Q: What does PET-MAD-S 1.6 (machine-learned potential) give for the (11-20) ZnInAlS4 surface in R3m, rhombohedral (film 7.9 angstroms in thickness)?
A: The surface energy is 0.43 J/m2.

Task: estimate the r²SCAN result for the (110) B2 ZrRu surface (film 9.1 angstroms in thickness).
Answer: surface energy 2.29 J/m2

Q: What does r²SCAN give for the (100) surface of Ga2AlPAs2 in I-4m2 (7.9 Å film) (remark: doubtful: it includes the strain energy of another functional's geometry)?
A: The surface energy is 0.81 J/m2.

Task: estimate the GGA-PBEsol result for the (11-20) Hg2SSe surface in P3m1, trigonal (film 4.3 angstroms in thickness).
Answer: surface energy 0.14 J/m2

Task: estimate the rVV10 result for the (010) PbSnS2 surface in Amm2, orthorhombic (film 6.1 angstroms in thickness) (remark: doubtful: it includes the strain energy of another functional's geometry).
Answer: surface energy 0.63 J/m2

Q: What does PBE+U give for the (001) tetragonal scheelite BVO surface in I41/a, tetragonal (film 11.6 angstroms in thickness) (remark: doubtful: it includes the strain energy of another functional's geometry)?
A: The surface energy is 0.31 J/m2.

Task: estimate the PET-OMAD-S (machine-learned potential) result for the (11-20) CrMo3C2N2 surface in P-6m2, hexagonal (film 7.1 angstroms in thickness).
Answer: surface energy 2.80 J/m2

Task: estimate the GGA-PBE result for the (100) η2-AlCu surface in C2/m, monoclinic (film 15.9 angstroms in thickness).
Answer: surface energy 1.52 J/m2